Dy2Mo2O7 [No. 227], bands: r2scan, kelvin: 600
functional: r2SCAN+DMFT on the frontier bands at 600 K, paramagnetic
remark: 4f moments left out
single-axis long-lived local moment of the paramagnetic phase with the frontier bands treated in DMFT: 2 μB